DFT results

intermetallic Fe<sub>2</sub>CoPd (P4/mmm) / MACE-MPA-0 (machine-learned potential) / elastic constant C44: 110.5 GPa / Poisson's ratio (Hill average): 0.315 / longitudinal speed of sound in a polycrystal: 5.545 km/s / transverse speed of sound in a polycrystal: 2.882 km/s / elastic Debye temperature: 409.7 K
RuZr<sub>2</sub>N<sub>3</sub> (ruthenium zirconium nitride) (P-3m1) / PET-OMAD-S (machine-learned potential) / elastic constant C44: 165.2 GPa / Poisson's ratio (Hill average): 0.254 / longitudinal speed of sound in a polycrystal: 7.454 km/s / transverse speed of sound in a polycrystal: 4.280 km/s / elastic Debye temperature: 638.9 K